Calculated properties

optB88-vdW//r2SCAN+rVV10 run on amorphous Al2O3 with 7.2 OH per nm², reaction MoCl5 → MoCl4* + Cl* at a full inhibitor layer of dichlorodimethylsilane (bound by SiMe2Cl2 + H* → SiC2H6Cl* + HCl; 3.6 per nm²), less one molecule per cell,, 1.11 nm² cell (remark: not checked against measurements; one patch of a glass that a learned potential made; the slab has a lower form) finished: apparent barrier (transition state vs. separated reactants) = 0.42 eV, E_TS − E_IS, with the adsorbed state as initial state (IS) = 1.29 eV, ΔE_TS, inhibited minus uninhibited surface, each at its best site = 2.00 eV
rev-vdW-DF2//r2SCAN+rVV10 run on methylated a-SiO2 (SiOCH model) with 2.8 Si-CH3 and 1.4 OH per nm², reaction [C2H3O2]* + RuCpEt(CO)2 → [C2H3O2]Ru(C5H5)Et(CO)* + CO (RuCpEt(CO)2 = dicarbonyl(cyclopentadienyl)(ethyl)ruthenium) at a full inhibitor layer of acetic acid (bound by AcOH + OH* → C2H3O2* + H2O; 0.7 per nm²), in-plane cell area 1.45 nm² (remark: not checked against measurements; an unconfirmed saddle; one patch of a glass that a learned potential made; the slab may have a lower form) finished: apparent barrier (transition state vs. separated reactants) = 1.98 eV, E_TS − E_IS, with the adsorbed state as initial state (IS) = 2.51 eV